Simulation summary

Calculations on the (010) surface of Y2Si3 in Cmcm with DFT-r2SCAN yield a work function of 2.62 eV.
With DFT-r2SCAN, we obtain for the (10-12) surface of zirconium thallium carbide (Zr2TlC) in P6_3/mmc, No. 194 a work function of 3.21 eV.
With DFT-PBEsol, we obtain for the ZrIrSi (201) surface in Pnma, No. 62 a work function of 4.07 eV.
With DFT-r2SCAN, we obtain for the NaMgPt6Ag2B2 (10-11) surface in P6/mmm, No. 191 a work function of 4.53 eV.
Calculations on the (110) surface of Pd3Ge in Pnma with DFT-r2SCAN yield a work function of 4.92 eV.
With DFT-r2SCAN, we obtain for the Sc3IrO (010) surface in Cmcm, No. 63 a work function of 3.42 eV.
With DFT-r2SCAN, we obtain for the Hf2Se3 (100) surface in Fddd, No. 70 a work function of 3.78 eV.
Calculations on the ScPtGe (201) surface in Pnma, No. 62 with DFT-r2SCAN yield a work function of 3.85 eV.
Calculations on the (100) surface of Y5Ni10Al2 in Imm2 (no spin) with DFT-r2SCAN yield a work function of 3.66 eV.
Calculations on the (110) surface of sodium (Na) in P4_2/mnm, No. 136 with DFT-r2SCAN yield a work function of 2.78 eV. Experiment gives Na (Im-3m) a work function of 2.8 eV (photoelectric effect).
With DFT-r2SCAN, we obtain for the (130) surface of Ti3Ni2Si3 in Cmcm (no spin) a work function of 4.52 eV.
Calculations on the WPt2 (015) surface in Immm, No. 71 with DFT-PBEsol yield a work function of 5.41 eV.
Calculations on the BaLaLuRuSiO3 (001) surface in P4/nmm, No. 129 with DFT-r2SCAN yield a work function of 1.44 eV.
With DFT-r2SCAN, we obtain for the Fe7Ga (100) surface in I4/mmm, No. 139 a work function of 4.76 eV.
Calculations on the (301) surface of Zr2Ir in I4/mcm with DFT-r2SCAN yield a work function of 3.64 eV.
Calculations on the (310) surface of Y2Ir3Al9 in Cmcm with DFT-r2SCAN yield a work function of 3.59 eV.
With DFT-r2SCAN, we obtain for the V3Ni9Cu3Zn (001) surface in P2_1/m, No. 11 (without spin polarization) a work function of 4.93 eV.
With DFT-r2SCAN, we obtain for the CoPt (13-2) surface in C2/m, No. 12 a work function of 5.07 eV.
Calculations on the Mo3Pd2 (001) surface in I4/mmm, No. 139 with DFT-r2SCAN yield a work function of 4.74 eV.
With DFT-r2SCAN, we obtain for the CrB-type niobium monoboride (111) surface a work function of 4.17 eV. As measured, NbB (Cmcm) has a work function of 3.58 eV (extrapolated to 0 K from linear high-temperature dependence).
Calculations on the (0001) surface of Ti3Ta2Ir3O in P63/mcm with DFT-PBEsol yield a work function of 4.21 eV.
With DFT-r2SCAN, we obtain for the Hf8N (010) surface in Pnnm, No. 58 a work function of 3.63 eV.
With DFT-r2SCAN, we obtain for the LuRh (111) surface in Pm-3m, No. 221 a work function of 3.50 eV.
Calculations on the La2YO3 (10-12) surface in P-3m1, No. 164 with r2SCAN+rVV10 yield a work function of 2.67 eV.